DFT results

Calculations on S on O's site next to interstitial Li in monoclinic HfO2 (P21/c) with HSE (remark: a level of S_O–Li_i may be missing) yield a binding energy for (S$_\text{O}$–Li$_\text{i}$)$^{•••}$ formed from S$_\text{O}^{••}$ + Li$_\text{i}^{•}$ (positive = bound) of -0.24 eV and a binding energy for (S$_\text{O}$–Li$_\text{i}$)$^{•}$ formed from S$_\text{O}^{×}$ + Li$_\text{i}^{•}$ (positive = bound) of 0.09 eV.
With HSE, we obtain for a defect pair of a substitutional zinc impurity at the gallium site and a substitutional chlorine impurity at the oxygen site (Zn$_\text{Ga}$–Cl$_\text{O}$) in monoclinic gallium sesquioxide a binding energy for Fermi level at the host's own trapped hole's level (positive = bound) of 0.18 eV, a binding energy for Fermi energy at mid-gap (positive = bound) of 0.99 eV, a binding energy for Fermi energy at the conduction band edge (positive = bound) of 0.99 eV and a binding energy for neutral pair from neutral constituents (positive = bound) of 4.20 eV.
Calculations on a defect pair of a substitutional niobium impurity at the zirconium site and a substitutional magnesium impurity at the zirconium site (Nb$_\text{Zr}$–Mg$_\text{Zr}$) in monoclinic zirconium(IV) oxide with HSE yield a binding energy for (Mg$_\text{Zr}$–Nb$_\text{Zr}$)′ formed from Mg$_\text{Zr}$′′ + Nb$_\text{Zr}^{•}$ (positive = bound) of 0.55 eV, a binding energy for (Mg$_\text{Zr}$–Nb$_\text{Zr}$)′′ formed from Mg$_\text{Zr}$′′ + Nb$_\text{Zr}^{×}$ (positive = bound) of 0.10 eV and a binding energy for (Mg$_\text{Zr}$–Nb$_\text{Zr}$)′′′ formed from Mg$_\text{Zr}$′′ + Nb$_\text{Zr}$′ (positive = bound) of -0.30 eV.
Calculations on the bismuth–vacancy pair (E center) (V$_\text{Si}$–Bi$_\text{Si}$) in diamond cubic elemental silicon with r²SCAN yield a binding energy for (Bi$_\text{Si}$–V$_\text{Si}$)$^{•}$ formed from Bi$_\text{Si}^{•}$ + V$_\text{Si}^{×}$ (positive = bound) of 1.55 eV and a binding energy for (Bi$_\text{Si}$–V$_\text{Si}$)$^{×}$ formed from Bi$_\text{Si}^{•}$ + V$_\text{Si}$′ (positive = bound) of 1.97 eV.
With HSE, we obtain for a defect pair of hydrogen in an interstitial position and a substitutional nitrogen impurity at the selenium site (H$_\text{i}$–N$_\text{Se}$) in zincblende zinc monoselenide (F-43m) a binding energy for Fermi energy at the valence band edge (positive = bound) of 2.19 eV, a binding energy for Fermi energy at mid-gap (positive = bound) of 2.19 eV, a binding energy for Fermi energy at the conduction band edge (positive = bound) of 0.79 eV and a binding energy for neutral pair from neutral constituents (positive = bound) of 4.42 eV.
With HSE, we obtain for a defect pair of an oxygen monovacancy and a gallium antisite on the zinc site (V$_\text{O}$–Ga$_\text{Zn}$) in indium gallium zinc oxide (P2/m) (an ordered alloy) a binding energy for (Ga$_\text{Zn}$–V$_\text{O}$)$^{•••}$ formed from Ga$_\text{Zn}^{•}$ + V$_\text{O}^{••}$ (positive = bound) of -0.92 eV and a binding energy for (Ga$_\text{Zn}$–V$_\text{O}$)$^{•}$ formed from Ga$_\text{Zn}^{•}$ + V$_\text{O}^{×}$ (positive = bound) of -0.24 eV.
Calculations on a defect pair of an oxygen monovacancy and a substitutional silicon impurity at the hafnium site (V$_\text{O}$–Si$_\text{Hf}$) in ordered Hf$_{0.5}$Zr$_{0.5}$O$_{2}$ (Pc) (an ordered alloy) with HSE yield a binding energy for Fermi level at the host's own trapped hole's level (positive = bound) of 0.69 eV, a binding energy for Fermi energy at mid-gap (positive = bound) of 1.37 eV and a binding energy for neutral pair from neutral constituents (positive = bound) of 0.70 eV.
With HSE, we obtain for B on Si's site next to Ge on Si's site in β-Si3N4 (P63/m) (remark: some electrons of B_Si–Ge_Si(-3) may be the host's own) a binding energy for (B$_\text{Si}$–Ge$_\text{Si}$)′′′ formed from B$_\text{Si}$′ + Ge$_\text{Si}$′′ (positive = bound) of -0.75 eV.
With PBE0, we obtain for an oxygen divacancy (V$_\text{O}$–V$_\text{O}$) in alpha-quartz silicon(IV) oxide (remark: v_O–v_O(+2) may not be converged) a binding energy for (V$_\text{O}$–V$_\text{O}$)$^{••}$ formed from V$_\text{O}^{×}$ + V$_\text{O}^{••}$ (positive = bound) of 0.92 eV.
Calculations on a defect pair of a gallium monovacancy and a substitutional carbon impurity at the gallium site (V$_\text{Ga}$–C$_\text{Ga}$) in hexagonal gallium mononitride with HSE yield a binding energy for (C$_\text{Ga}$–V$_\text{Ga}$)$^{••}$ formed from C$_\text{Ga}^{•}$ + V$_\text{Ga}^{•}$ (positive = bound) of 1.11 eV, a binding energy for (C$_\text{Ga}$–V$_\text{Ga}$)$^{•}$ formed from C$_\text{Ga}^{•}$ + V$_\text{Ga}^{×}$ (positive = bound) of 1.33 eV, a binding energy for (C$_\text{Ga}$–V$_\text{Ga}$)$^{×}$ formed from C$_\text{Ga}^{•}$ + V$_\text{Ga}$′ (positive = bound) of 1.91 eV, a binding energy for (C$_\text{Ga}$–V$_\text{Ga}$)′ formed from C$_\text{Ga}^{•}$ + V$_\text{Ga}$′′ (positive = bound) of 2.18 eV and a binding energy for (C$_\text{Ga}$–V$_\text{Ga}$)′′ formed from C$_\text{Ga}^{•}$ + V$_\text{Ga}$′′′ (positive = bound) of 2.43 eV.
Calculations on Ge on Al's site next to Ge on Al's site in alpha-Al2O3 (R-3c) with HSE yield a binding energy for Fermi energy at the valence band edge (positive = bound) of -0.42 eV, a binding energy for Fermi energy at mid-gap (positive = bound) of -0.42 eV and a binding energy for neutral pair from neutral constituents (positive = bound) of 1.35 eV.
Calculations on Sc on Si's site next to interstitial H in 4H-SiC (P63mc) with HSE yield a binding energy for (Sc$_\text{Si}$–H$_\text{i}$)$^{×}$ formed from Sc$_\text{Si}$′ + H$_\text{i}^{•}$ (positive = bound) of 1.83 eV and a binding energy for (Sc$_\text{Si}$–H$_\text{i}$)′′ formed from Sc$_\text{Si}$′ + H$_\text{i}$′ (positive = bound) of 0.15 eV.